Simulation summary

r2SCAN meta-GGA gives SrCrTeO<sub>6</sub> [P312] a density of 4.93 g/cm³, an energy above competing phases of 13 meV/atom and a cohesive energy of 4.79 eV/atom.
r2SCAN meta-GGA predicts that K<sub>2</sub>SiN<sub>2</sub> [Ibam] has a density of 2.71 g/cm³, an energy above competing phases of 5 meV/atom and a cohesive energy of 3.89 eV/atom.
r2SCAN meta-GGA predicts that Ti<sub>2</sub>P [P-62m] has a density of 4.77 g/cm³, an energy above competing phases of 13 meV/atom, a cohesive energy of 5.40 eV/atom and a states at Fermi level of 0.90 per eV per atom. Measurements on Ti2P (phase not stated) find a density of 4.67 g/cm³ (X-ray).
r2SCAN+rVV10 predicts that NdBi<sub>3</sub> [I4/mmm] has a density of 10.54 g/cm³, an energy above competing phases of 86 meV/atom and a states at Fermi level of 0.57 per eV per atom.
r2SCANh gives Cu7In8SnS16 [I-4] a density of 4.65 g/cm³ and an energy above competing phases of 83 meV/atom.
r2SCAN meta-GGA gives Ag2ZnGaF7 [Imma] a density of 5.55 g/cm³, an energy above competing phases of 3 meV/atom and a cohesive energy of 3.66 eV/atom.
r2SCAN meta-GGA gives TcPt<sub>2</sub> [Immm] a density of 18.29 g/cm³, an energy above competing phases of 27 meV/atom, a cohesive energy of 6.05 eV/atom and a states at Fermi level of 0.72 per eV per atom.
r2SCAN meta-GGA gives Mn<sub>2</sub>Fe<sub>4</sub>Ga<sub>2</sub>H [P4/mmm] a density of 7.76 g/cm³, an energy above competing phases of 0 meV/atom, a cohesive energy of 3.82 eV/atom and a states at Fermi level of 0.32 per eV per atom.
r2SCAN meta-GGA gives ZnH<sub>2</sub>C<sub>4</sub>O<sub>4</sub> [C2/c] a density of 2.49 g/cm³, an energy above competing phases of 189 meV/atom and a cohesive energy of 5.17 eV/atom.
revTPSS predicts that La<sub>5</sub>Sb<sub>3</sub> [P6<sub>3</sub>/mcm] has a density of 6.78 g/cm³ and a states at Fermi level of 1.12 per eV per atom.
r2SCAN+rVV10 gives CuScTeS [P3m1] a density of 5.04 g/cm³, an energy above competing phases of 90 meV/atom and a cohesive energy of 4.64 eV/atom.
r2SCAN+rVV10 gives GaSb-I a density of 5.58 g/cm³, an energy above competing phases of -204 meV/atom and a cohesive energy of 3.11 eV/atom. As measured, it has a density of 5.619 g/cm³ (sphalerite) and a cohesive energy of 138.4 kcal/mol (sphalerite, heat of atomization from formation and evaporation heats).
DFT (PBEsol) predicts that Na<sub>2</sub>CuAs [Cmcm] has a density of 3.74 g/cm³ and an energy above competing phases of -26 meV/atom.
r2SCAN meta-GGA gives Rb<sub>2</sub>Ta<sub>15</sub>O<sub>32</sub> [R-3] a density of 8.88 g/cm³, an energy above competing phases of -12 meV/atom, a cohesive energy of 7.25 eV/atom and a states at Fermi level of 0.18 per eV per atom.
r2SCAN meta-GGA predicts that InGaGeS [I2<sub>1</sub>2<sub>1</sub>2<sub>1</sub>] has a density of 4.84 g/cm³, an energy above competing phases of 41 meV/atom and a cohesive energy of 3.35 eV/atom.
r2SCAN meta-GGA predicts that W23OsRh48 [Pm] has a density of 15.14 g/cm³, an energy above competing phases of 10 meV/atom, a cohesive energy of 6.54 eV/atom and a states at Fermi level of 0.56 per eV per atom.
r2SCAN0 predicts that Ba24Sr7CaO32 [R3m] has a density of 5.75 g/cm³ and an energy above competing phases of 46 meV/atom.
r2SCAN meta-GGA predicts that Al2SiS [I-42d] has a density of 2.20 g/cm³, an energy above competing phases of 78 meV/atom and a cohesive energy of 4.14 eV/atom.
r2SCAN meta-GGA gives ScMg2Zn [I4/mmm] a density of 3.27 g/cm³, an energy above competing phases of 12 meV/atom, a cohesive energy of 2.42 eV/atom and a states at Fermi level of 0.40 per eV per atom.
r2SCAN meta-GGA gives SrSiO3 [P212121] a density of 3.82 g/cm³, an energy above competing phases of 45 meV/atom and a cohesive energy of 6.22 eV/atom. In experiments on SrSiO3 (hexagonal SrSiO3), the density is 3.65 g/cm³ (single crystal).
r2SCAN+U gives CaNiPd<sub>3</sub>O<sub>8</sub> [R-3m] a density of 5.20 g/cm³ and an energy above competing phases of 1 meV/atom.
r2SCAN meta-GGA gives GdB<sub>2</sub>O<sub>4</sub>(OH) [P2<sub>1</sub>] a density of 4.80 g/cm³, an energy above competing phases of 32 meV/atom and a cohesive energy of 6.38 eV/atom.
r2SCAN+U predicts that alpha-Ga<sub>2</sub>O<sub>3</sub> has a density of 6.46 g/cm³ and an energy above competing phases of 18 meV/atom. In experiments on it, the density is 6.44 g/cm³ (α, X-ray density).
r2SCAN meta-GGA gives RbGd2CuSe4 [Cmcm] a density of 6.00 g/cm³, an energy above competing phases of -31 meV/atom and a cohesive energy of 4.59 eV/atom.